First-principles data

| Crystal | Space group | System | Theory | Total magnetic moment per atom [μB/atom] |
|---|---|---|---|---|
| Cr2FeGaN | P4/mmm | biaxially strained by +2.4% in the (001) plane, cell otherwise fixed | DFT-PBEsol | 0.26 |
| VSTe | P2/m | - | rVV10 | 0.22 |